DFT results

crystal; space group; system; functional; remark; result
kesterite-type Cu₂ZnSnSe₄; -; Mn dopant on a Sn site, substitution level 1/4; N12; -; "total spin moment per cell 3 μB; maximum local spin moment 3.224 μB"
monoclinic Br4 Cl2 Te1 Tl2; #12; Pb dopant on a Tl site, substitution level 1/8; r²SCAN; -; "lattice parameter a 12.72 Å; length of lattice vector b 7.613 Å; unit-cell parameter c 7.676 Å; average distance from the dopant site to its 11 nearest neighbors 3.707 Å; relative change in volume per atom 1.963 %"
tetragonal Ga2 Rh1 Ru1; #123; neutral vacancy on the Rh sublattice, supercell of 32 atoms; r2SCAN+SOC; -; DOS within ~0.4 eV of EF 0.401 states/eV per atom
Ba1 N2 Zr1; -; thin (100)-oriented layer, approx. thickness 10 Å, Pb instead of the outermost Ba; vdW-DF3-opt1; -; E_vac − E_VBM 4.22 eV
HfTa3C4; Cmmm; neutral C vacancy (next to 1 Hf and 5 Ta), 32-atom cell; r2SCAN+D3(BJ)-ATM; -; DOS within ~0.4 eV of EF 0.264 states/eV per atom
rhombohedral Co1 O6 Pt1 Sr3; #167; Ga dopant on a Pt site, substitution level 1/4; r2SCAN+rVV10; doubtful: it includes the strain energy of another functional's geometry; ΔE_sub -3.59 eV
monoclinic Al1 As2 Ga2 N1; #8; neutral vacancy on the Al sublattice, supercell of 36 atoms; r²SCAN; -; largest displacement of a host atom 0.402 Å
trigonal Ga1 Mg1 Sc1; #157; Cd dopant on a Ga site (next to 6 Mg and 3 Sc), substitution level 1/9; LDA; doubtful: it includes the strain energy of another functional's geometry; ΔE_sub 0.57 eV
MnPt3Cu; Cmcm; (110) surface, 7.6 Å film; AM05; "not the ground state; doubtful: it includes the strain energy of another functional's geometry"; surface formation energy 2.51 J/m^2
KAsF4; C2; -; HSE06; -; calculated band gap 6.27 eV
(1 0 1) tetragonal As1 Cu1 Zr4 surface; #124; thickness t = 6.2 Å; MACE-MPA-0 (machine-learned potential); -; surface formation energy 1.49 J/m^2
monoclinic Pt1 Ru6; #12; -; HSE06; doubtful: it includes the strain energy of another functional's geometry; heat of formation 0.10 eV per atom
trigonal Mo2 Nb2 S3 Se5; #156; -; GFN1-xTB (tight binding); -; DOS within ~0.4 eV of EF 0.557 states/eV per atom
(112̄0) hexagonal B3 Ir1 surface; #194; thickness t = 4.4 Å; r2SCAN+SOC; doubtful: it includes the strain energy of another functional's geometry; surface formation energy 2.09 J/m^2
rhombohedral Se1 Te2; #160; ultrathin sheet, thickness 1 layer; rVV10; -; energy of cleavage 0.44 J/m^2
monoclinic B2 Ba2 Cl1 O6 Y1; #11; -; r2SCAN+D3(BJ); -; "calculated widest DOS gap near the Fermi level EF 4.760 eV; calculated gap between the highest occupied and lowest unoccupied levels 4.760 eV"
trigonal P2 Sb2 Ti3 Zr1; #156; -; r²SCAN; -; DOS within ~0.4 eV of EF 0.415 states/eV per atom
(101̄0) hexagonal Al3 As2 P1 surface; #186; thickness t = 3.4 Å; vdW-DF-cx; -; E_vac − E_VBM 5.73 eV
Cd1 Hg1 Te2; -; Ga dopant on a Hg site in a sheet, substitution level 1/8; r²SCAN; -; "lattice parameter a 6.419 Å; out-of-plane distance between the outermost atoms 3.901 Å; average distance from the dopant site to its 2 nearest neighbors 2.605 Å; areal strain based on area per atom -0.204 %"
(101̄0) trigonal Al1 Pd4 Zn1 Zr2 surface; #164; thickness t = 11.1 Å; LDA; -; DOS within ~0.2 eV of EF 0.586 states/eV per atom
(1 1 0) tetragonal Cr2 Rh3 Zn1 surface; #123; thickness t = 6.3 Å; HSE06; -; calculated band gap 0.00 eV
SrAu4ZnIn; -; (100) film, about 7 Å thick, with Pt for the outermost Au; PBEsol; -; calculated band gap 0.00 eV
monoclinic Au1 Cl1 F1; #15; -; optB88-vdW; -; "DOS within ~0.4 eV of EF 0.451 states/eV per atom; energy relative to the composition-weighted average of AuF₂ and AuCl₂ in their Cmce forms -1.167 meV per atom"
Hf2Co3Si4; P21/c; neutral Co vacancy (6-fold site), 36-atom cell; r²SCAN; -; DOS within ~0.4 eV of EF 0.448 states/eV per atom